Compound & Space group & Case & Functional & Remark & CBM effective mass [mₑ] \\
\hline
rhombohedral Cs2K2ZnP2 & R-3m & - & SOGGA & - & 0.29 \\
tetragonal SnSi4C5 & I-4 & - & GFN1-xTB (tight binding) & doubtful & 0.44 \\
trigonal SrPbSeO6 & P312 & - & optB86b-vdW & - & 0.40 \\
orthorhombic In4AlAs5 & Imm2 & - & HSE06 & - & 0.05 \\
rhombohedral K3InCl6 & R-3 & - & vdW-DF3-opt1 & - & 0.68 \\
tetragonal MgBeGe2Sb4 & I-4 & - & HSE06 & - & 0.18 \\
CaBi2O6 & P-31m & - & LDA & - & 0.32 \\
tetragonal KLiHgS2 & I-4m2 & - & LDA & - & 0.17 \\
monoclinic CsScSe2 & C2/c & - & r²SCAN+D3(BJ)-ATM & - & 1.54 \\
Ba2BN2I & R-3m & - & SG4 & - & 0.37 \\
LiVS3 & Cm & - & r2SCAN & - & 1.61 \\
La2Y2O4TeSe & Amm2 & - & TM & - & 5.24 \\
Na2Ta2SeS3 & P3m1 & - & r²SCAN+rVV10+SOC & - & 0.51 \\
KCd2InSe4 & I-42m & - & r2SCAN & - & 0.14 \\
rhombohedral CdAl4P4Se & R3m & - & PBEsol & - & 0.35 \\
Li2YLuS4 & I-4m2 & - & LDA & - & 0.34 \\
CsKRbBiF6 & R3 & - & rMS-RPBEl & - & 1.66 \\
hexagonal CuAuAl2O4 & P-6m2 & superlattice with 1/1 periodicity & mBJ & - & 0.85 \\
hexagonal SrCaNI & P63mc & - & v2-sregTM & - & 0.71 \\
trigonal SrCa2Sb2 & P-3m1 & - & mBEEF & - & 0.65 \\
monoclinic Rb4TeSeS4 & Cm & - & r2SCAN & - & 0.59 \\
hexagonal YSeF & P63mc & - & rMGGAC & - & 1.20 \\
tetragonal Cd2ZnSeTe2 & I-4m2 & - & TASK & - & 0.14 \\
trigonal MgPb2SSe2 & P-3m1 & - & r2SCAN & - & 0.27 \\
tetragonal Li2AlGaSe4 & I-4 & - & HSE06 & - & 0.28 \\
trigonal InAlN2 & P3m1 & - & LDA & - & 0.16 \\
CaHgCl2 & R-3m & - & PBEsol & - & 0.43 \\
RbAuF6 & R-3 & - & BEEF-vdW & doubtful & 5.43 \\
Cd2HgSTe2 & Imm2 & - & r2SCAN & - & 0.06 \\
orthorhombic Al4InNAs4 & Imm2 & - & HSE06 & - & 0.14 \\
rhombohedral Pb7STe6 & R-3m & - & PBEsol & doubtful & 0.12 \\
tetragonal K2CdO2 & I4/mmm & - & TM & - & 0.68 \\